First-principles data

Compound  Space group  Method  Enthalpy of formation [eV/atom]  expt.
rubicline (AlO8RbSi3)  -  r2SCAN meta-GGA  -3.0  -
MgTe3Zn2  Cc  HSE06 hybrid DFT  -0.8  -
GeNiZr4  P4/mcc  r2SCAN meta-GGA  -0.5  -
BaGe2In2  P-3m1  DFT (PBEsol)  -0.4  -
NbO4Ti  Cmmm  DFT (PBEsol)  -2.9  -
Li2SnTe4Zn  I-42m  HSE06 hybrid DFT  -0.7  -
AlCu2MnSe4  I-4  r2SCAN meta-GGA  -0.7  -
N3PTh3  R-3  r2SCAN meta-GGA  -1.8  -
BaF4Zn  Cmc2_1  r2SCAN meta-GGA  -3.4  -
GaNiTb  Pnma  r2SCAN meta-GGA  -0.7  -
AlO9V3  C2/c  r²SCAN+rVV10  -2.7  -
CaO3Se  R-3  r2SCAN meta-GGA  -2.0  -
Cd2OTe  I-42d  HSE06+D3  -0.7  -
Zr5CuSb3  P63/mcm  r2SCAN meta-GGA  -0.8  -
As2O8SrTi  C2/m  r2SCAN meta-GGA  -2.3  -
Be13Sc  Fm-3c  r2SCAN meta-GGA  -0.2  -
Y4NiMn3O12  P-1  r²SCAN+U  -2.9  -
Na2ReBr6  P21/c  r²SCAN+rVV10  -1.1  -
SrAg2GeS4  I222  r²SCAN+rVV10  -0.9  -
Dy2SSe2  Immm  r²SCAN+rVV10  -2.2  -
SbSiTe3  R3m  r²SCAN+rVV10  0.0  -
Bi4O9Zn  P2/c  HSE06 hybrid DFT  -0.9  -
CaGe2Ru2  I4/mmm  r2SCAN meta-GGA  -0.6  -
In3Te2  R-3m  r2SCAN meta-GGA  -0.2  -
CoSn-type FeSn  -  r2SCAN meta-GGA  0.1  -
Ru2Ta  Pnma  r²SCAN+rVV10  -0.3  -
Sb2Te3  C2/m  optB86b-vdW  -0.1  Sb2Te3 (rhombohedral, R-3m): formation enthalpy = -56.5 kJ/mol (298 K)
ordered Mg0.125Cd0.875O  P3m1  HSE06 hybrid DFT  -1.2  -
VS2I2  P-1  r²SCAN+rVV10  -0.6  -
BaBiSn2  Cm  r²SCAN+rVV10  -0.5  -
MgNiTe2  P-3m1  r2SCAN meta-GGA  -0.5  -
BaPd5P3  Cmcm  r2SCAN meta-GGA  -0.7  -